Relaxed structures from a DFT study of an ordered monolayer of the thiol C6HF5S (R-SH → RS* + H*, R = pentafluorophenyl, H* on a surface anion) on bare monoclinic HfO2(001)

They can include metastable forms, forms that only their symmetry keeps from distorting, and reference structures, such as a clean host or a free molecule. Many lattices were held, and may come from another functional. Learned potentials proposed many of the starting structures, and made any amorphous part.

A slab (12 C, 10 F, 2 H, 16 Hf, 32 O and 2 S atoms), relaxed in rev-vdW-DF2 with the first 12 atoms held:
74
Lattice="5.0895 0 0 0 10.3684 0 0 0 36" pbc="T T F"
O 4.043 3.686 1
O 4.043 8.87 1
O 1.29 1.035 1.263
O 1.29 6.219 1.263
Hf 2.806 4.949 1.895
Hf 2.806 10.133 1.895
Hf 0.106 2.399 2.099
Hf 0.106 7.583 2.099
O 1.55 3.67 2.667
O 1.55 8.854 2.667
O 3.633 1.3 2.998
O 3.633 6.484 2.998
O 3.942 3.971 3.572
O 3.938 9.152 3.573
O 0.854 1.625 4.022
O 0.851 6.812 4.024
Hf 2.481 2.815 4.459
Hf 2.484 7.991 4.461
Hf 4.746 0.218 4.828
Hf 4.746 5.403 4.834
O 1.284 4.235 5.236
O 1.273 9.397 5.246
O 3.17 1.3 5.754
O 3.166 6.481 5.759
O 3.62 3.831 6.152
O 3.617 9.007 6.163
O 0.402 0.908 6.715
O 0.396 6.096 6.742
Hf 2.089 4.968 7.081
Hf 2.073 10.123 7.082
Hf 4.293 2.352 7.473
Hf 4.298 7.545 7.512
O 0.911 3.476 7.785
O 0.906 8.662 7.845
O 2.768 1.23 8.404
O 2.776 6.427 8.416
O 3.233 3.903 8.804
O 3.222 9.089 8.806
O 0.013 1.674 9.357
O 5.059 6.907 9.457
Hf 1.594 2.843 9.679
Hf 1.607 8.068 9.774
Hf 3.948 0.182 10.053
Hf 3.966 5.346 10.079
O 0.556 4.297 10.419
O 0.544 9.568 10.414
O 2.425 6.496 10.94
O 2.701 1.61 10.988
H 2.972 2.079 11.819
H 2.308 6.516 11.909
S 3.269 9.061 12.025
S 3.657 4.141 12.332
F 1.149 2.687 13.177
F 0.825 7.831 13.154
C 2.279 9.7 13.321
C 2.462 4.641 13.523
F 3.777 1.145 13.695
C 1.191 8.969 13.808
C 1.393 3.819 13.89
C 2.7 0.417 14.095
F 3.741 6.562 14.061
C 2.701 5.745 14.35
C 0.616 4.068 15.015
C 0.539 9.308 14.989
C 2.073 0.771 15.285
F 4.708 3.231 15.362
C 1.934 6.026 15.476
F 4.596 8.582 15.462
C 0.978 0.036 15.727
C 0.877 5.183 15.808
F 2.498 1.83 16.003
F 2.204 7.104 16.243
F 0.339 0.383 16.859
F 0.102 5.448 16.875

A slab (12 C, 10 F, 2 H, 16 Hf, 32 O and 2 S atoms), relaxed in rev-vdW-DF2 with the first 12 atoms held:
74
Lattice="5.0895 0 0 0 10.3684 0 0 0 36" pbc="T T F"
O 4.043 3.686 1
O 4.043 8.87 1
O 1.29 1.035 1.263
O 1.29 6.219 1.263
Hf 2.806 4.949 1.895
Hf 2.806 10.133 1.895
Hf 0.106 2.399 2.099
Hf 0.106 7.583 2.099
O 1.55 3.67 2.667
O 1.55 8.854 2.667
O 3.633 1.3 2.998
O 3.633 6.484 2.998
O 3.939 3.97 3.573
O 3.938 9.153 3.573
O 0.854 1.624 4.02
O 0.853 6.808 4.02
Hf 2.48 2.812 4.46
Hf 2.481 7.995 4.461
Hf 4.745 0.22 4.829
Hf 4.745 5.404 4.831
O 1.275 4.223 5.243
O 1.273 9.402 5.245
O 3.169 1.299 5.754
O 3.167 6.482 5.755
O 3.618 3.83 6.157
O 3.617 9.012 6.159
O 0.404 0.92 6.72
O 0.403 6.105 6.727
Hf 2.081 4.96 7.08
Hf 2.078 10.137 7.079
Hf 4.297 2.359 7.489
Hf 4.298 7.545 7.5
O 0.9 3.492 7.822
O 0.899 8.677 7.836
O 2.774 1.235 8.405
O 2.778 6.421 8.409
O 3.222 3.903 8.803
O 3.22 9.088 8.803
O 0.005 1.693 9.395
O 5.086 6.887 9.419
Hf 1.593 2.876 9.729
Hf 1.597 8.07 9.753
Hf 3.947 0.177 10.051
Hf 3.952 5.355 10.059
O 0.533 4.332 10.44
O 0.527 9.536 10.438
O 2.594 1.49 10.973
O 2.538 6.614 10.965
H 2.786 1.841 11.874
H 2.672 6.887 11.898
S 3.313 9.147 12.115
S 3.4 4.015 12.19
F 0.909 2.616 13.117
F 0.833 7.804 13.095
C 2.252 4.559 13.401
C 2.212 9.723 13.352
F 3.599 1.228 13.804
C 1.179 3.76 13.805
C 1.131 8.946 13.776
F 3.57 6.475 13.864
C 2.544 0.446 14.158
C 2.533 5.665 14.207
C 0.432 4.041 14.944
C 0.412 9.243 14.929
C 1.85 0.764 15.319
F 4.515 3.234 15.333
F 4.484 8.462 15.341
C 1.808 5.973 15.352
C 0.739 5.158 15.717
C 0.768 10.346 15.701
F 2.203 1.832 16.064
F 2.117 7.055 16.096
F 0.057 0.283 16.802
F 5.088 5.45 16.802

A slab (12 C, 10 F, 2 H, 16 Hf, 32 O and 2 S atoms), relaxed in rev-vdW-DF2 with the first 12 atoms held:
74
Lattice="-5.0895 5.1842 0 -5.0895 -5.1842 0 0 0 36" pbc="T T F"
O -6.136 -1.498 1
O -6.136 3.686 1
O -8.889 1.035 1.263
O -3.799 1.035 1.263
Hf -7.373 -0.235 1.895
Hf -2.283 -0.235 1.895
Hf -4.983 -2.785 2.099
Hf -4.983 2.399 2.099
O -8.629 -1.515 2.667
O -3.539 -1.515 2.667
O -6.546 1.299 2.998
O -1.456 1.299 2.998
O -6.24 -1.215 3.573
O -6.24 3.969 3.573
O -4.235 -3.561 4.02
O -4.235 1.623 4.02
Hf -7.697 -2.374 4.461
Hf -2.608 -2.374 4.461
Hf -5.434 0.219 4.831
Hf -0.344 0.219 4.831
O -8.905 -0.966 5.246
O -3.816 -0.966 5.246
O -7.01 1.298 5.755
O -1.92 1.298 5.754
O -6.561 -1.356 6.158
O -1.471 -1.356 6.158
O -4.685 -4.266 6.725
O -4.685 0.919 6.725
Hf -8.098 -0.229 7.08
Hf -3.009 -0.228 7.08
Hf -5.879 -2.825 7.495
Hf -5.88 2.359 7.495
O -4.19 -1.69 7.832
O -4.19 3.493 7.832
O -7.401 1.235 8.406
O -2.311 1.235 8.406
O -6.958 -1.283 8.802
O -1.868 -1.283 8.802
O -5.087 -3.487 9.407
O -5.088 1.696 9.408
Hf -3.493 -2.302 9.745
Hf -3.493 2.881 9.744
Hf -6.23 0.173 10.053
Hf -1.138 0.173 10.052
O -4.566 -0.847 10.444
O -4.563 4.338 10.443
O -7.622 1.448 10.967
O -2.53 1.447 10.965
H -7.471 1.744 11.892
H -2.374 1.749 11.887
S -6.843 -1.21 12.14
S -1.752 -1.208 12.14
F -4.236 -2.572 13.102
F -4.241 2.599 13.089
C -7.969 -0.655 13.364
C -2.87 -0.644 13.368
C -3.948 -1.429 13.785
F -6.619 1.24 13.823
F -1.513 1.249 13.821
C -3.958 3.74 13.776
C -7.665 0.443 14.172
C -2.559 0.454 14.174
C -4.676 -1.14 14.934
C -4.69 4.026 14.923
F -5.687 -1.934 15.338
C -8.375 0.755 15.325
C -3.264 0.768 15.33
F -5.699 3.229 15.325
C -9.45 -0.047 15.697
C -4.34 -0.03 15.707
F -8.049 1.831 16.069
F -2.931 1.844 16.071
F -5.087 -4.935 16.79
F -5.059 0.269 16.804

A slab (12 C, 10 F, 2 H, 16 Hf, 32 O and 2 S atoms), relaxed in rev-vdW-DF2 with the first 12 atoms held:
74
Lattice="-5.0895 5.1842 0 -5.0895 -5.1842 0 0 0 36" pbc="T T F"
O -6.136 -1.498 1
O -6.136 3.686 1
O -8.889 1.035 1.263
O -3.799 1.035 1.263
Hf -7.373 -0.235 1.895
Hf -2.283 -0.235 1.895
Hf -4.983 -2.785 2.099
Hf -4.983 2.399 2.099
O -8.629 -1.515 2.667
O -3.539 -1.515 2.667
O -6.546 1.299 2.998
O -1.456 1.299 2.998
O -6.243 -1.218 3.579
O -6.242 3.968 3.577
O -4.231 -3.565 4.013
O -4.23 1.619 4.013
Hf -7.703 -2.37 4.467
Hf -2.612 -2.37 4.462
Hf -5.431 0.222 4.827
Hf -0.345 0.224 4.828
O -8.912 -0.968 5.253
O -3.821 -0.969 5.25
O -7.004 1.303 5.751
O -1.918 1.304 5.757
O -6.57 -1.347 6.18
O -1.479 -1.346 6.17
O -4.675 -4.246 6.704
O -4.67 0.938 6.701
Hf -8.103 -0.218 7.09
Hf -3.014 -0.225 7.091
Hf -5.89 -2.838 7.499
Hf -5.886 2.35 7.482
O -4.2 -1.68 7.84
O -4.202 3.515 7.847
O -7.401 1.244 8.394
O -2.315 1.23 8.412
O -1.848 -1.293 8.843
O -6.95 -1.294 8.862
O -5.068 1.642 9.35
O -5.075 -3.54 9.368
Hf -3.483 -2.36 9.714
Hf -3.523 2.858 9.73
Hf -6.142 0.118 10.101
Hf -1.105 0.14 10.11
O -4.46 -0.857 10.479
O -4.509 4.354 10.502
O -7.592 1.444 10.925
O -2.434 1.562 10.947
H -7.654 1.441 11.902
H -2.533 1.557 11.922
F -4.908 2.123 12.009
F -5.106 -3.308 12.275
S -2.144 -0.969 12.309
S -6.949 -0.778 12.393
C -4.965 2.803 13.205
C -5.034 -2.553 13.42
C -5.732 -1.351 13.521
C -5.999 3.699 13.461
F -2.954 1.681 13.755
C -3.962 2.515 14.114
F -8.69 0.951 14.267
C -4.234 -3.052 14.437
C -5.526 -0.641 14.718
C -6.015 4.2 14.779
F -6.145 0.546 14.919
F -1.902 -0.137 15.176
C -3.982 3.061 15.39
C -4.059 -2.328 15.612
C -4.707 -1.103 15.745
C -5.042 3.895 15.728
F -2.995 2.794 16.264
F -3.25 -2.79 16.583
F -4.536 -0.366 16.858
F -5.099 4.449 16.953

A slab (12 C, 10 F, 2 H, 24 Hf, 48 O and 2 S atoms), relaxed in rev-vdW-DF2 with the first 18 atoms held:
98
Lattice="-10.179 5.1842 0 -5.0895 -5.1842 0 0 0 36" pbc="T T F"
O -11.226 -1.498 1
O -6.136 -1.498 1
O -11.226 3.686 1
O -13.978 1.035 1.263
O -8.889 1.035 1.263
O -3.799 1.035 1.263
Hf -12.462 -0.235 1.895
Hf -7.373 -0.235 1.895
Hf -2.283 -0.235 1.895
Hf -4.983 -2.785 2.099
Hf -10.072 2.399 2.099
Hf -4.983 2.399 2.099
O -8.629 -1.515 2.667
O -3.539 -1.515 2.667
O -8.629 3.67 2.667
O -6.546 -3.885 2.998
O -11.635 1.299 2.998
O -6.546 1.299 2.998
O -11.337 -1.221 3.597
O -6.244 -1.222 3.584
O -11.334 3.971 3.56
O -4.218 -3.582 3.986
O -9.315 1.617 4.014
O -4.222 1.592 4
Hf -2.606 -2.382 4.45
Hf -7.7 -2.39 4.465
Hf -7.711 2.818 4.483
Hf -5.443 -4.949 4.813
Hf -10.509 0.22 4.828
Hf -5.438 0.219 4.837
O -8.923 -1.003 5.274
O -3.864 -1.041 5.313
O -8.926 4.213 5.285
O -7.021 -3.907 5.722
O -12.072 1.289 5.708
O -7.001 1.304 5.753
O -1.468 -1.356 6.116
O -11.68 -1.34 6.229
O -6.571 -1.349 6.183
O -4.656 -4.162 6.661
O -9.748 0.939 6.712
O -4.663 0.965 6.691
Hf -8.132 -0.282 7.109
Hf -13.2 -0.161 7.089
Hf -2.995 -0.226 7.071
Hf -5.813 -2.753 7.546
Hf -5.888 2.345 7.493
Hf -10.926 2.396 7.466
O -9.335 -1.7 7.872
O -9.28 3.597 7.921
O -4.264 -1.489 8.069
O -12.57 1.429 8.242
O -7.377 -3.904 8.355
O -7.475 1.274 8.38
O -1.815 -1.239 8.677
O -6.983 -1.271 8.854
O -11.999 -1.208 9.053
O -5.008 -3.552 9.349
O -5.107 1.54 9.386
O -10.246 1.69 9.436
Hf -8.49 -2.538 9.725
Hf -3.279 -2.512 9.683
Hf -8.677 2.963 9.847
Hf -1.197 0.19 10.062
Hf -6.581 0.414 10.09
Hf -10.98 0.012 10.342
O -9.206 -0.871 10.533
O -9.686 4.412 10.697
O -12.823 1.093 10.87
O -7.475 -3.694 10.968
O -7.687 1.679 11.014
O -2.324 -1.311 11.12
H -13.541 0.415 11.058
S -5.376 -1.475 11.468
H -2.65 -1.171 12.028
F -5.04 1.434 12.047
F -10.39 1.529 12.084
S -11.686 -1.15 12.56
C -4.726 -0.736 12.928
C -4.602 0.647 13.074
C -10.9 1.381 13.368
C -11.529 0.179 13.685
F -10.096 3.572 13.852
F -4.45 -2.865 13.972
C -4.342 -1.519 14.028
C -4.088 1.255 14.21
F -9.035 -2.595 14.287
C -10.687 2.427 14.253
C -11.949 0.067 15.022
C -3.87 -0.938 15.205
C -3.723 0.448 15.291
F -12.555 -1.066 15.441
C -11.101 2.268 15.576
C -11.733 1.081 15.954
F -3.575 -1.707 16.269
F -3.249 1.006 16.415
F -10.902 3.257 16.468
F -12.142 0.926 17.228

A slab (12 C, 10 F, 2 H, 24 Hf, 48 O and 2 S atoms), relaxed in rev-vdW-DF2 with the first 18 atoms held:
98
Lattice="-10.179 5.1842 0 -5.0895 -5.1842 0 0 0 36" pbc="T T F"
O -11.226 -1.498 1
O -6.136 -1.498 1
O -11.226 3.686 1
O -13.978 1.035 1.263
O -8.889 1.035 1.263
O -3.799 1.035 1.263
Hf -12.462 -0.235 1.895
Hf -7.373 -0.235 1.895
Hf -2.283 -0.235 1.895
Hf -4.983 -2.785 2.099
Hf -10.072 2.399 2.099
Hf -4.983 2.399 2.099
O -8.629 -1.515 2.667
O -3.539 -1.515 2.667
O -8.629 3.67 2.667
O -6.546 -3.885 2.998
O -11.635 1.299 2.998
O -6.546 1.299 2.998
O -11.337 -1.224 3.58
O -6.243 -1.22 3.585
O -11.331 3.977 3.569
O -4.233 -3.578 4.005
O -9.309 1.609 4
O -4.223 1.593 4.012
Hf -7.69 -2.4 4.464
Hf -2.604 -2.385 4.453
Hf -7.705 2.808 4.467
Hf -5.443 -4.956 4.843
Hf -10.51 0.219 4.804
Hf -5.427 0.208 4.843
O -8.921 -1.012 5.259
O -3.844 -1.019 5.302
O -8.938 4.186 5.296
O -12.087 1.258 5.66
O -7.014 1.278 5.744
O -7.027 -3.907 5.767
O -1.469 -1.362 6.126
O -11.673 -1.379 6.188
O -6.57 -1.373 6.179
O -4.663 -4.179 6.712
O -9.746 0.939 6.687
O -4.692 0.937 6.736
Hf -8.133 -0.288 7.075
Hf -13.153 -0.154 7.062
Hf -3.005 -0.249 7.095
Hf -5.947 2.321 7.489
Hf -10.829 2.448 7.487
Hf -5.85 -2.768 7.574
O -9.368 -1.725 7.844
O -4.256 -1.565 7.994
O -9.267 3.698 7.98
O -12.468 1.407 8.207
O -7.506 1.261 8.337
O -7.443 -3.923 8.449
O -1.779 -1.249 8.694
O -7.013 -1.289 8.821
O -12.004 -1.175 8.952
O -10.129 1.785 9.395
O -5.073 -3.5 9.474
O -5.212 1.57 9.528
Hf -3.25 -2.606 9.648
Hf -8.629 -2.447 9.66
Hf -8.671 3.13 9.951
Hf -1.282 0.175 10.106
Hf -6.784 0.401 10.109
Hf -11.056 0.156 10.202
O -9.165 -0.742 10.435
O -12.549 1.311 10.804
O -9.95 4.354 10.801
O -2.943 -0.933 10.893
O -7.847 1.679 11.019
O -7.455 -3.457 11.108
H -3.541 -0.678 11.634
H -7.055 -2.861 11.795
S -5.825 -1.007 12.066
S -11.778 -1.185 12.271
F -10.675 1.589 12.72
C -12.441 0.09 13.282
F -8.526 -0.941 13.39
C -6.362 0.051 13.379
C -11.855 1.356 13.372
F -4.239 1.129 13.465
C -7.664 -0.028 13.888
C -5.505 1.003 13.938
F -9.159 3.872 13.927
F -1.771 -1.524 13.995
C -13.652 -0.1 13.955
C -12.479 2.417 14.012
C -3.53 -2.976 14.639
C -14.293 0.942 14.623
C -8.107 0.828 14.891
C -5.923 1.858 14.954
F -5.298 -4.442 15.24
F -4.154 -1.949 15.258
F -9.373 0.75 15.348
C -7.233 1.775 15.424
F -10.174 -2.404 15.465
F -7.655 2.617 16.385

A slab (12 C, 10 F, 2 H, 24 Hf, 48 O and 2 S atoms), relaxed in rev-vdW-DF2 with the first 18 atoms held:
98
Lattice="-10.179 5.1842 0 -5.0895 -5.1842 0 0 0 36" pbc="T T F"
O -11.226 -1.498 1
O -6.136 -1.498 1
O -11.226 3.686 1
O -13.978 1.035 1.263
O -8.889 1.035 1.263
O -3.799 1.035 1.263
Hf -12.462 -0.235 1.895
Hf -7.373 -0.235 1.895
Hf -2.283 -0.235 1.895
Hf -4.983 -2.785 2.099
Hf -10.072 2.399 2.099
Hf -4.983 2.399 2.099
O -8.629 -1.515 2.667
O -3.539 -1.515 2.667
O -8.629 3.67 2.667
O -6.546 -3.885 2.998
O -11.635 1.299 2.998
O -6.546 1.299 2.998
O -11.336 -1.209 3.577
O -6.235 -1.221 3.57
O -11.337 3.967 3.59
O -4.226 -3.582 4.006
O -9.323 1.621 4.008
O -4.223 1.609 4.016
Hf -7.691 -2.379 4.462
Hf -2.608 -2.392 4.469
Hf -7.709 2.814 4.455
Hf -5.43 -4.965 4.836
Hf -10.537 0.239 4.829
Hf -5.425 0.212 4.827
O -8.911 -0.96 5.236
O -3.83 -1.01 5.287
O -8.937 4.176 5.292
O -6.995 -3.893 5.748
O -12.101 1.296 5.734
O -6.993 1.307 5.728
O -6.559 -1.355 6.151
O -1.468 -1.358 6.212
O -11.668 -1.331 6.154
O -4.644 -4.233 6.705
O -4.677 0.93 6.711
O -9.762 0.964 6.723
Hf -3.023 -0.258 7.102
Hf -13.201 -0.248 7.119
Hf -8.112 -0.231 7.053
Hf -5.883 2.39 7.435
Hf -5.834 -2.817 7.5
Hf -10.918 2.399 7.554
O -9.321 -1.656 7.801
O -4.243 -1.61 7.954
O -9.257 3.505 7.964
O -7.413 1.284 8.346
O -7.418 -3.927 8.374
O -12.412 1.213 8.371
O -6.998 -1.287 8.758
O -12.014 -1.318 8.857
O -1.912 -1.26 8.896
O -5.053 -3.552 9.366
O -5.09 1.684 9.355
O -10.175 1.722 9.545
Hf -8.533 -2.436 9.663
Hf -3.493 -2.337 9.91
Hf -6.194 0.163 9.946
Hf -8.419 2.66 9.858
Hf -11.443 0.247 10.085
Hf -1.256 0.293 10.112
O -9.494 -0.82 10.533
O -9.594 4.357 10.545
O -4.774 -0.996 10.628
O -7.482 -3.479 10.926
H -8.859 -0.12 10.906
O -7.67 1.008 10.909
O -12.891 1.258 10.909
H -14.077 -0.144 10.953
S -11.965 -1.544 11.944
S -1.996 -1.23 12.091
F -4.647 -2.303 12.958
F -9.379 2.384 12.974
C -3.195 -0.418 13.093
C -13.05 -0.907 13.174
C -4.425 -1.026 13.362
F -11.652 0.982 13.516
F -6.845 -3.768 13.577
C -9.079 3.553 13.596
C -2.973 0.841 13.663
C -12.763 0.289 13.84
C -5.452 -0.355 14.019
F -6.655 -0.937 14.196
C -3.981 1.529 14.337
C -5.235 0.939 14.491
C -9.893 4.001 14.631
F -8.849 -2.427 14.845
C -13.588 0.776 14.85
F -10.957 3.289 15.045
F -6.224 1.606 15.119
C -14.699 0.036 15.245
F -13.325 1.952 15.455
F -5.327 -4.687 16.218

A slab (12 C, 10 F, 2 H, 24 Hf, 48 O and 2 S atoms), relaxed in rev-vdW-DF2 with the first 18 atoms held:
98
Lattice="-10.179 5.1842 0 -5.0895 -5.1842 0 0 0 36" pbc="T T F"
O -11.226 -1.498 1
O -6.136 -1.498 1
O -11.226 3.686 1
O -13.978 1.035 1.263
O -8.889 1.035 1.263
O -3.799 1.035 1.263
Hf -12.462 -0.235 1.895
Hf -7.373 -0.235 1.895
Hf -2.283 -0.235 1.895
Hf -4.983 -2.785 2.099
Hf -10.072 2.399 2.099
Hf -4.983 2.399 2.099
O -8.629 -1.515 2.667
O -3.539 -1.515 2.667
O -8.629 3.67 2.667
O -6.546 -3.885 2.998
O -11.635 1.299 2.998
O -6.546 1.299 2.998
O -11.332 -1.229 3.583
O -6.242 -1.216 3.584
O -11.332 3.979 3.562
O -4.235 -3.568 4.005
O -9.306 1.608 4.004
O -4.226 1.592 4.016
Hf -2.605 -2.38 4.446
Hf -7.688 -2.404 4.463
Hf -7.699 2.805 4.472
Hf -5.449 -4.948 4.835
Hf -10.496 0.208 4.806
Hf -5.43 0.208 4.851
O -8.916 -1.025 5.272
O -3.846 -1.019 5.307
O -8.924 4.212 5.261
O -12.065 1.269 5.66
O -7.039 -3.912 5.763
O -7.018 1.272 5.764
O -1.471 -1.359 6.108
O -11.677 -1.386 6.202
O -6.559 -1.377 6.169
O -4.675 -4.182 6.703
O -9.744 0.918 6.686
O -4.695 0.933 6.753
Hf -13.166 -0.154 7.041
Hf -8.12 -0.296 7.086
Hf -3.001 -0.246 7.095
Hf -10.867 2.419 7.435
Hf -5.951 2.314 7.528
Hf -5.835 -2.748 7.586
O -9.379 -1.718 7.866
O -9.267 3.653 7.896
O -4.23 -1.571 8.012
O -12.507 1.421 8.171
O -7.545 1.275 8.374
O -7.434 -3.925 8.457
O -1.754 -1.258 8.683
O -6.994 -1.291 8.782
O -12.006 -1.184 9.004
O -10.148 1.746 9.362
O -5.055 -3.501 9.479
O -5.228 1.575 9.535
Hf -8.61 -2.483 9.648
Hf -3.223 -2.638 9.66
Hf -8.691 3.086 9.848
Hf -1.245 0.154 10.1
Hf -10.988 0.139 10.247
Hf -6.88 0.405 10.167
O -8.965 -0.685 10.411
O -12.546 1.206 10.779
O -9.874 4.354 10.756
O -2.834 -1 10.934
O -7.436 -3.494 11.094
O -7.767 1.845 11.068
H -3.423 -0.748 11.682
H -7.012 -2.879 11.754
S -5.745 -1.072 11.938
S -10.935 -0.604 12.635
F -11.171 2.342 13.142
F -4.444 1.339 13.151
C -6.293 -0.138 13.334
C -12.289 0.248 13.375
C -12.255 1.639 13.545
F -8.12 -1.614 13.647
F -8.474 3.435 13.629
C -13.458 -0.407 13.774
C -5.576 0.967 13.798
C -3.159 -2.836 14.05
C -7.448 -0.507 14.03
F -3.116 -1.483 14.154
C -14.556 0.283 14.286
C -4.317 -3.517 14.425
F -0.412 -0.373 14.647
F -5.372 -2.836 14.928
C -5.997 1.695 14.905
C -7.908 0.226 15.119
F -10.382 -2.438 15.357
C -7.177 1.332 15.553
F -9.034 -0.12 15.768
F -7.61 2.051 16.604

A slab (6 C, 5 F, 1 H, 16 Hf, 32 O and 1 S atoms), relaxed in rev-vdW-DF2 with the first 12 atoms held:
61
Lattice="5.0895 0 0 0 10.3684 0 0 0 36" pbc="T T F"
O 4.043 3.686 1
O 4.043 8.87 1
O 1.29 1.035 1.263
O 1.29 6.219 1.263
Hf 2.806 4.949 1.895
Hf 2.806 10.133 1.895
Hf 0.106 2.399 2.099
Hf 0.106 7.583 2.099
O 1.55 3.67 2.667
O 1.55 8.854 2.667
O 3.633 1.3 2.998
O 3.633 6.484 2.998
O 3.933 3.965 3.576
O 3.929 9.149 3.588
O 0.876 1.587 3.978
O 0.877 6.773 3.998
Hf 2.483 2.787 4.458
Hf 2.473 7.988 4.47
Hf 4.749 0.231 4.823
Hf 4.752 5.401 4.828
O 1.231 4.147 5.306
O 1.218 9.333 5.309
O 3.188 1.274 5.703
O 3.174 6.469 5.752
O 3.626 3.84 6.143
O 3.562 8.991 6.194
O 0.504 1.034 6.641
O 0.424 6.155 6.698
Hf 2.087 4.948 7.09
Hf 2.05 10.123 7.093
Hf 4.448 2.48 7.478
Hf 4.246 7.506 7.522
O 0.979 3.584 8.02
O 0.647 8.88 7.967
O 2.954 1.265 8.294
O 2.65 6.447 8.399
O 3.415 3.881 8.81
O 3.048 9.083 8.858
O 0.229 1.589 9.335
O 5.008 6.726 9.391
Hf 1.971 2.546 9.702
Hf 1.402 8.039 9.804
Hf 4.103 0.133 9.949
Hf 3.52 5.565 10.234
O 0.35 9.344 10.802
O 2.825 1.22 10.919
O 2.077 4.173 10.93
O 2.469 6.963 11.037
H 1.361 4.459 11.607
F 0.207 2.28 12.297
S 4.915 5.303 12.398
C 4.304 2.695 13.147
C 4.023 4.057 13.274
F 3.897 0.41 13.658
C 3.597 1.712 13.83
C 2.993 4.407 14.159
F 2.684 5.705 14.353
C 2.554 2.089 14.673
C 2.257 3.442 14.842
F 1.829 1.154 15.317
F 1.253 3.806 15.668

A slab (6 C, 5 F, 1 H, 16 Hf, 32 O and 1 S atoms), relaxed in rev-vdW-DF2 with the first 12 atoms held:
61
Lattice="10.179 0 0 0 5.1842 0 0 0 36" pbc="T T F"
O 4.043 3.686 1
O 9.132 3.686 1
O 1.29 1.035 1.263
O 6.38 1.035 1.263
Hf 2.806 4.949 1.895
Hf 7.896 4.949 1.895
Hf 0.106 2.399 2.099
Hf 5.196 2.399 2.099
O 1.55 3.67 2.667
O 6.64 3.67 2.667
O 3.633 1.3 2.998
O 8.723 1.3 2.998
O 3.934 3.96 3.558
O 9.023 3.972 3.603
O 0.873 1.588 4.005
O 5.96 1.606 3.983
Hf 2.477 2.807 4.458
Hf 7.56 2.803 4.469
Hf 4.755 0.216 4.807
Hf 9.827 0.237 4.848
O 1.203 4.146 5.33
O 6.36 4.197 5.268
O 3.182 1.294 5.741
O 8.275 1.304 5.736
O 3.594 3.839 6.103
O 8.703 3.854 6.235
O 5.56 0.991 6.618
O 0.445 1.025 6.734
Hf 2.06 4.917 7.097
Hf 7.163 4.995 7.105
Hf 4.324 2.362 7.428
Hf 9.449 2.444 7.548
O 5.909 3.6 7.847
O 0.796 3.677 8.086
O 2.751 1.237 8.377
O 7.888 1.367 8.354
O 3.277 3.844 8.673
O 8.17 4.045 8.958
O 5.138 1.555 9.229
O 0.059 1.678 9.576
Hf 1.865 2.635 9.76
Hf 6.534 2.91 9.771
Hf 3.894 0.148 10.062
Hf 8.737 0.491 10.131
O 5.442 4.246 10.683
O 2.137 4.33 10.867
O 2.95 1.617 11.004
O 7.505 1.661 10.987
H 1.705 4.641 11.688
S 9.248 4.108 12.057
C 9.169 0.215 13.271
F 1.367 0.472 13.313
F 6.797 0.047 13.401
C 7.94 0.635 13.802
C 0.137 0.85 13.762
C 7.857 1.674 14.726
C 0.081 1.884 14.691
F 1.208 2.497 15.108
F 6.66 2.081 15.188
C 9.02 2.302 15.169
F 8.945 3.323 16.047

A slab (6 C, 5 F, 1 H, 16 Hf, 32 O and 1 S atoms), relaxed in rev-vdW-DF2 with the first 12 atoms held:
61
Lattice="10.179 0 0 0 5.1842 0 0 0 36" pbc="T T F"
O 4.043 3.686 1
O 9.132 3.686 1
O 1.29 1.035 1.263
O 6.38 1.035 1.263
Hf 2.806 4.949 1.895
Hf 7.896 4.949 1.895
Hf 0.106 2.399 2.099
Hf 5.196 2.399 2.099
O 1.55 3.67 2.667
O 6.64 3.67 2.667
O 3.633 1.3 2.998
O 8.723 1.3 2.998
O 3.934 3.965 3.559
O 9.029 3.971 3.591
O 0.87 1.589 4.006
O 5.948 1.621 4.005
Hf 2.477 2.807 4.456
Hf 7.573 2.798 4.467
Hf 4.754 0.212 4.815
Hf 9.828 0.231 4.846
O 6.382 4.216 5.242
O 1.205 4.144 5.33
O 3.185 1.3 5.729
O 8.251 1.274 5.735
O 3.59 3.844 6.104
O 8.721 3.818 6.21
O 5.527 0.938 6.68
O 0.425 1.005 6.731
Hf 2.044 4.92 7.104
Hf 7.192 4.981 7.075
Hf 4.312 2.369 7.416
Hf 9.465 2.443 7.586
O 5.951 3.553 7.778
O 0.832 3.634 8.119
O 2.75 1.266 8.339
O 7.86 1.349 8.388
O 3.248 3.876 8.661
O 8.254 4.021 8.889
O 5.037 1.708 9.329
O 0.047 1.593 9.517
Hf 6.609 2.901 9.694
Hf 1.9 2.572 9.837
Hf 3.985 0.066 10.001
Hf 8.729 0.473 10.136
O 5.786 4.464 10.504
O 2.595 1.11 10.919
O 7.639 1.794 11.01
O 3.169 3.661 11.137
S 0.325 4.287 11.546
H 2.995 3.649 12.094
F 7.704 4.572 12.378
C 9.678 3.341 12.774
C 8.348 3.593 13.09
F 1.451 2.091 13.327
C 0.133 2.335 13.511
C 7.628 2.866 14.025
F 6.322 3.116 14.24
C 9.62 1.573 14.45
C 8.272 1.831 14.703
F 0.075 0.593 15.128
F 7.598 1.079 15.595
